First-principles data

Calculations on the reaction SiBr* + H* → HBr* + Si* on Si-terminated TiSi(210) (axes b < c < a) with r2SCAN+rVV10//rev-vdW-DF2 (remark: the same calculation in rev-vdW-DF2 missed its lab check; only an estimate, as no saddle converged) yield a transition-state energy relative to the separately adsorbed reactants of 1.17 eV.
With DFT (r2SCAN), we obtain for C on Si's site next to Mg on Si's site in 4H-SiC [P63mc] (4H polytype, charge 0, C1 but nearly Cs symmetry, atom: the defect's C, with 3 C as neighbours) (remark: the ground state's spin is unsure) a largest wavenumber from the one-atom partial Hessian (rest of the lattice frozen) of 982 cm^-1, a second-highest vibrational wavenumber from the single-atom partial Hessian (all other atoms frozen) of 798 cm^-1 and an Einstein wavenumber along the softest principal axis (all other atoms fixed) of 611 cm^-1.